Simulation summary

When CdPo (cadmium polonide) (space group F-43m) is calculated with r²SCAN, the longitudinal sound speed in the polycrystalline material is 2.695 km/s, the polycrystalline shear wave velocity is 1.283 km/s and the Debye temperature ΘD from the average sound velocity is 127.2 K.
We ran GGA-PBEsol on Mn3O4Sr (space group Cmmm) and found that its longitudinal sound speed in the polycrystalline material is 5.601 km/s, its polycrystalline shear wave velocity is 3.330 km/s and its Debye temperature ΘD from the average sound velocity is 468.6 K.
When LiRu3C (space group Pm-3m) (on the lattice of LiFe3C) is calculated with SevenNet-l3i5 (machine-learned potential), the longitudinal sound speed in the polycrystalline material is 9.220 km/s, the polycrystalline shear wave velocity is 3.959 km/s and the Debye temperature ΘD from the average sound velocity is 604.0 K.
When beta-hafnium is calculated with CHGNet 0.3.0 (machine-learned potential) (remark: doubtful: the cell is unstable against strain in DFT), the longitudinal sound speed in the polycrystalline material is 3.169 km/s, the polycrystalline shear wave velocity is 1.197 km/s and the Debye temperature ΘD from the average sound velocity is 144.3 K. In experiments on Hf (P63/mmc), the Debye temperature is 252 K (low-temperature value). In experiments on Hf (hcp, P63/mmc), the longitudinal speed of sound is 3671 m/s (293 K) and the transverse speed of sound is 2000 m/s.
We ran r²SCAN on CoIr2W (space group Amm2) and found that its longitudinal sound speed in the polycrystalline material is 5.415 km/s, its polycrystalline shear wave velocity is 3.029 km/s and its Debye temperature ΘD from the average sound velocity is 419.4 K.
When CoHfNiZr (space group F-43m) is calculated with MACE-MPA-0 (machine-learned potential), the longitudinal sound speed in the polycrystalline material is 4.329 km/s, the polycrystalline shear wave velocity is 1.905 km/s and the Debye temperature ΘD from the average sound velocity is 253.1 K.
We ran EAM (force field) on fcc copper and found that its longitudinal sound speed in the polycrystalline material is 4.735 km/s, its polycrystalline shear wave velocity is 2.273 km/s and its Debye temperature ΘD from the average sound velocity is 334.1 K. In the lab, it shows a longitudinal speed of sound of 4.6 km/s (plate (bulk) velocity), a transverse speed of sound of 2.27 km/s (298 K) and a Debye temperature of 343 K (low-temperature value).
When AlMg2Zn (space group Amm2) is calculated with GGA-PBEsol, the longitudinal sound speed in the polycrystalline material is 5.308 km/s, the polycrystalline shear wave velocity is 2.860 km/s and the Debye temperature ΘD from the average sound velocity is 359.0 K.
We ran PET-OMat-S (machine-learned potential) on NiBr2 (nickel bromide) (space group Pa-3) (remark: not the ground state) and found that its longitudinal sound speed in the polycrystalline material is 3.821 km/s, its polycrystalline shear wave velocity is 2.017 km/s and its Debye temperature ΘD from the average sound velocity is 242.6 K.
When Al2Co4MgMn (space group Pmmm) is calculated with GGA-PBEsol, the longitudinal sound speed in the polycrystalline material is 6.884 km/s, the polycrystalline shear wave velocity is 3.998 km/s and the Debye temperature ΘD from the average sound velocity is 584.0 K.
When Mo15Ta (space group Pm-3m) is calculated with EAM (force field), the longitudinal sound speed in the polycrystalline material is 6.262 km/s, the polycrystalline shear wave velocity is 3.350 km/s and the Debye temperature ΘD from the average sound velocity is 444.6 K.
We ran PET-OMat-S (machine-learned potential) on Br6CrCs2In (space group Fm-3m) (remark: not the ground state) and found that its longitudinal sound speed in the polycrystalline material is 2.507 km/s, its polycrystalline shear wave velocity is 1.366 km/s and its Debye temperature ΘD from the average sound velocity is 136.6 K.